[rev-vdW-DF2] MoVS4 [P-6m2]: DOS near E_F (about ±0.4 eV) = 0.319 states/eV per atom, spin polarization near E_F = -15.54 %, maximum spin magnetic moment on a single atom = 0.648 μ_B
[BLYP] CuAgIn5Sn [#99], (1,1) superlattice: DOS near E_F (about ±0.4 eV) = 0.474 states/eV per atom
[PBEsol] LaYNi2C4 [#25], (1,1) superlattice: DOS near E_F (about ±0.4 eV) = 0.382 states/eV per atom
[PBE] ZrNbC2 [#123]: DOS near E_F (about ±0.4 eV) = 0.313 states/eV per atom
[revPBE] NiB [Pnma]: DOS near E_F (about ±0.4 eV) = 0.413 states/eV per atom
[optB86b-vdW] Ti2NbVSi3Pd [#47], (2,2) superlattice: DOS near E_F (about ±0.4 eV) = 0.685 states/eV per atom
[optB86b-vdW] PdRuCo8 [#10], (1,1) superlattice: DOS near E_F (about ±0.4 eV) = 1.299 states/eV per atom, spin polarization near E_F = -36.64 %, maximum spin magnetic moment on a single atom = 1.694 μ_B
[r2SCAN+rVV10] TiSnS2TeSe [P3m1], 1 + 1 superlattice: DOS near E_F (about ±0.4 eV) = 0.160 states/eV per atom
[LDA] TaSnSe4 [#10]: DOS near E_F (about ±0.4 eV) = 0.379 states/eV per atom
[MS2] Hf4CN3 [#12]: DOS near E_F (about ±0.4 eV) = 0.257 states/eV per atom
[r2SCAN] VW [#221], (1,1) superlattice: DOS near E_F (about ±0.4 eV) = 0.754 states/eV per atom, directionally averaged bare plasma frequency = 7.850 eV, direction-averaged ρλ = 5.697 10⁻¹⁶ Ω m²
[TPSS] ZrSi2CGe2 [Imm2] (remark: doubtful): DOS near E_F (about ±0.4 eV) = 0.394 states/eV per atom